Calculated properties

We ran SG4 on Ni2Ge (space group P-62m) (-1% biaxial strain in the (0001) plane) and found that its DOS near E_F (about ±0.2 eV) is 0.365 states/eV per atom. We ran HSE06 on VAu4 (space group No. 12) (biaxially strained by -2.4% in the (001) plane) and found that its net magnetic moment μ is 0.0 μ_B/atom. Experiment gives unstrained VAu4 (I4/m) a saturation moment per atom of 0.2 μB (0 K, approximate value, ordered alloy). When W2CrMn3 (space group No. 166) is calculated with r²SCAN (remark: doubtful), the bulk modulus K is 187 GPa. When WMo2VO8 (space group No. 10) is calculated with LDA, the DOS near E_F (about ±0.4 eV) is 0.492 states/eV per atom. When Co3NiAl2 (space group No. 8) is calculated with r²SCAN, the E_form is -0.2 eV atom⁻¹. When AuCu (space group No. 221) (biaxially strained by -2.4% in the (001) plane) is calculated with LDA (VWN), the DOS near E_F (about ±0.2 eV) is 0.308 states/eV per atom and the mean magnitude of the group velocity on the Fermi surface is 10.48 10⁵ m/s. We ran HLE17 on Ba2SeTe (space group No. 129) and found that its theoretical minimum direct band gap is 1.903 eV. We ran GGA-PBEsol on Sn2Cd3Se2Te3 (space group No. 12) and found that its theoretical E_gap is 0.0 eV. When Hg3Zn3S4Te2 (space group No. 156) is calculated with GGA-PBEsol (remark: without LO-TO splitting), the maximum zone-center phonon frequency (no LO-TO splitting) is 321 1/cm. We ran r²SCAN on InGa3Al3As7 (space group No. 160) and found that its atomic volume is 24 Å³/atom. We ran r²SCAN on Mg2SiO4 (space group P-3m1) (-0.8% biaxial strain in the (0001) plane) and found that its electron effective mass m* is 0.42 m₀. When MgZrCo2 (space group No. 225) is calculated with MS1, the atomic volume is 14 Å³/atom. When Ba2PH (space group No. 129) is calculated with r2SCANh, the theoretical minimum direct band gap is 1.453 eV. When AgSnSb (space group No. 156) (biaxially strained by +0.5% in the (0001) plane) is calculated with PET-OMAD-S (machine-learned potential), the elastic strain energy is 0.050 meV per atom and the average in-plane normal stress (+ tensile, − compressive) is 0.066 GPa. We ran r2SCAN+rVV10 on CrGaSe3 (space group No. 11) (antiferromagnetic order between adjacent (010) planes) and found that its theoretical E_gap is 1.1 eV. We ran LAK on La2PbTiO6 (space group R3) and found that its median optical excitation energy is 6.750 eV. When Sr3MnN3 (space group No. 176) (biaxially strained by -0.5% in the (0001) plane) is calculated with HSE06, the theoretical E_gap is 0.0 eV. We ran GGA-PBEsol on Cu2ZrS3 (space group Cc) and found that its hole conductivity effective mass (directional harmonic mean) is 0.690 m₀. We ran GGA-PBEsol on Y4FeNi3 (space group No. 139) and found that its c33 is 157.8 GPa, its c44 is 36.00 GPa, its Poisson's ratio (Voigt–Reuss–Hill average) is 0.319, its longitudinal wave speed c_L in a polycrystal is 4.708 km/s, its S-wave velocity of the polycrystalline material is 2.426 km/s and its elastic-constant Debye temperature T_D is 307.1 K. We ran SCAN+rVV10 on LaSH (space group No. 187) and found that its electron effective mass m* is 0.40 m₀. We ran GGA-PBEsol on B2 AuY (space group Pm-3m) and found that its theoretical E_gap is 0.0 eV. When MnZnCd2In3 (space group No. 12) is calculated with r2SCAN+rVV10, the net magnetic moment μ is 0.5 μ_B/atom. We ran GGA-PBEsol on SrMgZrVO6 (space group No. 216) and found that its E_form is -2.7 eV atom⁻¹. When Ba2SiS4 (space group Ama2) (on the lattice of Sr2SiS4) is calculated with LDA (remark: doubtful), the hole conductivity effective mass (directional harmonic mean) is 0.686 m₀.